Calculated properties

Within HSE06 on r2SCAN+rVV10 geometries, a bilayer of WSSe (Se-W-S from the bottom) on WSe2 in AbA BaB stacking (sites lettered from the bottom, anions in capitals, strained to a common lattice) (remark: not checked against measurements) is found to have a valence band maximum at the Γ point with respect to the top-surface vacuum level of -6.042 eV, a VBM weight on layer 1 from the bottom of 21 %, a VBM weight on layer 2 from the bottom of 79 %, an E_C(K) − E_vac,top of -4.185 eV, a proportion of the conduction-band-edge state localised in layer 1 from the bottom of 0.00 % and a proportion of the conduction-band-edge state localised in layer 2 from the bottom of 100 %.